{"compound": "HZO glass (Hf:Zr = 93:7)", "method": "r2SCAN with HSE06's shift", "remark": "a learned potential made the glass", "calculated optical gap E_opt from Tauc extrapolation [eV]": 5.39, "RI at 633 nm": 2.104}
{"compound": "Ta-Hf-Zr-O glass (cation ratio Ta:Hf:Zr = 54:25:21)", "method": "r2SCAN with HSE06's shift", "remark": "a learned potential made the glass", "calculated optical gap E_opt from Tauc extrapolation [eV]": 4.78, "RI at 633 nm": 2.132}